Task: estimate the r²SCAN result for ordered Ta₀.₂₅Nb₀.₇₅Mn in #123.
Answer: Ta 5d partial density of states at the Fermi level per eV per Ta atom 0.14, Nb 4d partial density of states at the Fermi level per eV per Nb atom 0.19 and Mn 3d partial density of states at the Fermi level per eV per Mn atom 0.28

Q: What does r²SCAN give for Zr₂Ir₃Al₉ intermetallic in #63?
A: The Zr 4d partial density of states at the Fermi level per eV per Zr atom is 0.41, the Ir 5d partial density of states at the Fermi level per eV per Ir atom is 0.066 and the Al 3p partial density of states at the Fermi level per eV per Al atom is 0.036.

Q: What does r²SCAN give for Mn₃NiIr₁₂ intermetallic in #123?
A: The Mn 3d partial density of states at the Fermi level per eV per Mn atom is 0.57, the Ni 3d partial density of states at the Fermi level per eV per Ni atom is 0.57 and the Ir 5d partial density of states at the Fermi level per eV per Ir atom is 0.92.

Task: estimate the r²SCAN result for the platinum gallium silicide Pt₂GaSi in #59.
Answer: Pt 5d partial density of states at the Fermi level per eV per Pt atom 0.19, Ga 4s partial density of states at the Fermi level per eV per Ga atom 0.069, Ga 4p partial density of states at the Fermi level per eV per Ga atom 0.31 and Si 3p partial density of states at the Fermi level per eV per Si atom 0.37

Task: estimate the r²SCAN result for MgMn2Au9 in P4/mmm.
Answer: Mn 3d partial density of states at the Fermi level per eV per Mn atom 0.30 and Au 5d partial density of states at the Fermi level per eV per Au atom 0.10

Q: What does r²SCAN give for CuTi4N2S in P-6m2?
A: The Cu 3d partial density of states at the Fermi level per eV per Cu atom is 0.21, the Ti 3d partial density of states at the Fermi level per eV per Ti atom is 0.96, the N 2p partial density of states at the Fermi level per eV per N atom is 0.089 and the S 3p partial density of states at the Fermi level per eV per S atom is 0.076.

Q: What does r²SCAN give for Sr₂Pt₃Zn₄Sn intermetallic in #115?
A: The Sr 4d partial density of states at the Fermi level per eV per Sr atom is 0.29, the Pt 5d partial density of states at the Fermi level per eV per Pt atom is 0.18, the Zn 3d partial density of states at the Fermi level per eV per Zn atom is 0.007, the Sn 5s partial density of states at the Fermi level per eV per Sn atom is 0.047 and the Sn 5p partial density of states at the Fermi level per eV per Sn atom is 0.48.

Task: estimate the r²SCAN result for SrRhGa₁₁ intermetallic in #12.
Answer: Sr 4d partial density of states at the Fermi level per eV per Sr atom 0.26, Rh 4d partial density of states at the Fermi level per eV per Rh atom 0.43, Ga 4s partial density of states at the Fermi level per eV per Ga atom 0.086 and Ga 4p partial density of states at the Fermi level per eV per Ga atom 0.23

Task: estimate the r²SCAN+rVV10 result for La₃PTe₂ in #164.
Answer: La 5d partial density of states at the Fermi level per eV per La atom 0.67, La 4f partial density of states at the Fermi level per eV per La atom 0.13, P 3p partial density of states at the Fermi level per eV per P atom 0.078, Te 5s partial density of states at the Fermi level per eV per Te atom 0.003 and Te 5p partial density of states at the Fermi level per eV per Te atom 0.068

Q: What does r²SCAN+U give for cubic BaFeO₃ in #221?
A: The Ba 5d partial density of states at the Fermi level per eV per Ba atom is 0.005, the Fe 3d partial density of states at the Fermi level per eV per Fe atom is 0.093 and the O 2p partial density of states at the Fermi level per eV per O atom is 0.24.

Task: estimate the r²SCAN result for Y2ScPt2 in P4/mbm.
Answer: Y 4d partial density of states at the Fermi level per eV per Y atom 0.58, Sc 3d partial density of states at the Fermi level per eV per Sc atom 0.84 and Pt 5d partial density of states at the Fermi level per eV per Pt atom 0.11

Task: estimate the r²SCAN+rVV10 result for La₃As₂Te in #71.
Answer: La 5d partial density of states at the Fermi level per eV per La atom 0.49, La 4f partial density of states at the Fermi level per eV per La atom 0.075, As 4s partial density of states at the Fermi level per eV per As atom 0.002, As 4p partial density of states at the Fermi level per eV per As atom 0.067, Te 5s partial density of states at the Fermi level per eV per Te atom 0.002 and Te 5p partial density of states at the Fermi level per eV per Te atom 0.053

Task: estimate the r²SCAN result for VCrIr2 in P4/mmm.
Answer: V 3d partial density of states at the Fermi level per eV per V atom 1.02, Cr 3d partial density of states at the Fermi level per eV per Cr atom 0.62 and Ir 5d partial density of states at the Fermi level per eV per Ir atom 0.30

Q: What does r²SCAN give for Li2Ag4InGa in P4/mmm?
A: The Ag 4d partial density of states at the Fermi level per eV per Ag atom is 0.056, the In 5s partial density of states at the Fermi level per eV per In atom is 0.085, the In 5p partial density of states at the Fermi level per eV per In atom is 0.64, the Ga 4s partial density of states at the Fermi level per eV per Ga atom is 0.077 and the Ga 4p partial density of states at the Fermi level per eV per Ga atom is 0.64.

Task: estimate the r²SCAN result for the silver platinum fluoride Ag₃PtF₈ in #21.
Answer: Ag 4d partial density of states at the Fermi level per eV per Ag atom 1.15, Pt 5d partial density of states at the Fermi level per eV per Pt atom 0.14 and F 2p partial density of states at the Fermi level per eV per F atom 0.23

Task: estimate the r²SCAN result for Hf₂CuZn intermetallic in #38.
Answer: Hf 5d partial density of states at the Fermi level per eV per Hf atom 1.31, Cu 3d partial density of states at the Fermi level per eV per Cu atom 0.18 and Zn 3d partial density of states at the Fermi level per eV per Zn atom 0.028

Task: estimate the r²SCAN+rVV10 result for ScBi₂ intermetallic in #139.
Answer: Sc 3d partial density of states at the Fermi level per eV per Sc atom 0.55, Bi 6s partial density of states at the Fermi level per eV per Bi atom 0.014 and Bi 6p partial density of states at the Fermi level per eV per Bi atom 0.26

Q: What does r²SCAN give for the thallium palladium uranium sulfide Tl₂Pd₂US₄ in #12?
A: The Tl 6s partial density of states at the Fermi level per eV per Tl atom is 0.012, the Tl 6p partial density of states at the Fermi level per eV per Tl atom is 0.040, the Pd 4d partial density of states at the Fermi level per eV per Pd atom is 0.33, the U 6d partial density of states at the Fermi level per eV per U atom is 0.048, the U 5f partial density of states at the Fermi level per eV per U atom is 0.28 and the S 3p partial density of states at the Fermi level per eV per S atom is 0.15.

Task: estimate the r²SCAN result for ScZrIn₂ intermetallic in #47.
Answer: Sc 3d partial density of states at the Fermi level per eV per Sc atom 0.70, Zr 4d partial density of states at the Fermi level per eV per Zr atom 0.84, In 5s partial density of states at the Fermi level per eV per In atom 0.023 and In 5p partial density of states at the Fermi level per eV per In atom 0.17

Q: What does r²SCAN give for CaY₂Zn₂ intermetallic in #127?
A: The Ca 3d partial density of states at the Fermi level per eV per Ca atom is 0.59, the Y 4d partial density of states at the Fermi level per eV per Y atom is 1.28 and the Zn 3d partial density of states at the Fermi level per eV per Zn atom is 0.012.

Task: estimate the r²SCAN result for V2RuC in R-3m.
Answer: V 3d partial density of states at the Fermi level per eV per V atom 0.86, Ru 4d partial density of states at the Fermi level per eV per Ru atom 0.76 and C 2p partial density of states at the Fermi level per eV per C atom 0.059

Task: estimate the r²SCAN result for Zr₃Ti₃Ge₂Si in #189.
Answer: Zr 4d partial density of states at the Fermi level per eV per Zr atom 0.63, Ti 3d partial density of states at the Fermi level per eV per Ti atom 0.80, Ge 4s partial density of states at the Fermi level per eV per Ge atom 0.005, Ge 4p partial density of states at the Fermi level per eV per Ge atom 0.12 and Si 3p partial density of states at the Fermi level per eV per Si atom 0.034

Q: What does r²SCAN give for the zirconium rhodium silicide ZrRhSi in #189?
A: The Zr 4d partial density of states at the Fermi level per eV per Zr atom is 0.85, the Rh 4d partial density of states at the Fermi level per eV per Rh atom is 0.69 and the Si 3p partial density of states at the Fermi level per eV per Si atom is 0.22.

Task: estimate the r²SCAN result for CaZn₅Al₇ intermetallic in #44.
Answer: Ca 3d partial density of states at the Fermi level per eV per Ca atom 0.33, Zn 3d partial density of states at the Fermi level per eV per Zn atom 0.017 and Al 3p partial density of states at the Fermi level per eV per Al atom 0.28